We ran HSE06 on the Tl_{Cd} defect (next to 1 Se and 3 Te) in CdHgSeTe [No. 3] (1/6 substitution) and found that its calculated largest E_g near the Fermi energy is 0.203 eV and its calculated HOMO-LUMO gap is 0.000 eV.
We ran HSE06 on In₂GaP₂Sb [No. 119] and found that its calculated largest E_g near the Fermi energy is 0.709 eV and its calculated HOMO-LUMO gap is 0.709 eV.
When RbVOBr₄ [No. 5] is calculated with revTPSS, the calculated largest E_g near the Fermi energy is 1.166 eV and the calculated HOMO-LUMO gap is 0.878 eV.
When MgCd₇Se₆Te₂ [No. 5] is calculated with HSE06, the calculated largest E_g near the Fermi energy is 1.567 eV and the calculated HOMO-LUMO gap is 1.567 eV.